DFT results

Calculations on a S substitutional on C (next to 4 Si) in C2GeSi5 [P3m1, No. 156] (1/8 substitution) with DFT (LDA) (remark: doubtful: the cell, or its vacuum, may be too small for this result) yield an electronic DOS in a window of about ±0.4 eV centered on the Fermi energy of 0.152 states/eV per atom. With r2SCAN+SOC, we obtain for C2La3Si2(100) surface [I4/mmm, No. 139] (5.7-Å-thick slab) an electronic DOS in a window of about ±0.2 eV centered on the Fermi energy of 0.728 states/eV per atom. Calculations on GaLiO6Si2 clinopyroxene(001) surface [C2/c, No. 15] (9.9-Å-thick slab) with DFT (LDA) (remark: doubtful: it includes the strain energy of another functional's geometry) yield a surface energy σ of 1.60 J m⁻². Calculations on a neutral Mg-on-Ir antisite in IrMgPtZn [F-43m, No. 216] (relative to the pure elements, supercell of 32 atoms) with PET-OMAD-S (machine-learned potential) yield an energy of formation of -0.34 eV. With DFT-r2SCAN, we obtain for inverse Heusler CoGeMn2(110) surface (4.0-Å-thick slab) (remark: doubtful: the run may have ended in a false, metastable or unconverged electronic or spin state) a magnetic moment of 2.24 μB/atom. Calculations on Ga5IrSc3 [P-62m, No. 189] with HISS (remark: doubtful) yield an electronic DOS in a window of about ±0.2 eV centered on the Fermi energy of 0.246 states/eV per atom. With BEEF-vdW, we obtain for a P substitutional on Te (site 3 of 4) in Cd5MgS2Te4 [P3m1, No. 156] (1/12 substitution) (remark: doubtful: it includes the strain energy of another functional's geometry) a substitutional energy of 1.38 eV. Calculations on Hf3Si2 [P4/mbm, No. 127] with CHGNet 0.3.0 (machine-learned potential) yield a volume per atom of 18.1 Å³/atom. With DFT-PBEsol, we obtain for a neutral Ba vacancy (6-fold site) in Ba2AuCu [Amm2] (24-atom cell) an electronic DOS in a window of about ±0.4 eV centered on the Fermi energy of 0.692 states/eV per atom. With DFT-r2SCAN, we obtain for a Cu substitutional on Au in AuCa2Pt [P4/mmm, No. 123] (1/8 substitution) an a-axis lattice constant of 3.540 Å, a cell length c of 7.038 Å, a ⟨d⟩ from the doped site to its 8 NNs of 3.105 Å and a volume change per atom of -0.343 %. With DFT-HSE06, we obtain for AuBaGe(11-20) surface [P-6m2, No. 187] (11.1-Å-thick slab) (remark: doubtful: it includes the strain energy of another functional's geometry) a surface energy σ of 0.70 J m⁻². With SevenNet-l3i5 (machine-learned potential), we obtain for a neutral Mn-on-Si antisite (5-fold site) in LaMn4Si4Y [P4/mmm, No. 123] (relative to the pure elements, supercell of 30 atoms) an energy of formation of 1.69 eV. With DFT-r2SCAN, we obtain for FeHfLiO6Ti [R3, No. 146] (remark: doubtful) an electron effective mass of 3.26 mₑ. Calculations on PtN2 (platinum pernitride) [Pa-3, No. 205] with DFT-PBEsol yield a volume per atom of 9.2 Å³/atom. Calculations on Cr9MoW3 [R3m, No. 160] with r2SCAN+rVV10 yield a calculated band-gap energy of 0.00 eV. Calculations on a neutral missing Br atom (site 1 of 6) in Ag3Br6Rb [P1, No. 1] (relative to the pure elements, supercell of 30 atoms) with SOGGA11 (remark: doubtful: it includes the strain energy of another functional's geometry) yield an energy of formation of -0.27 eV.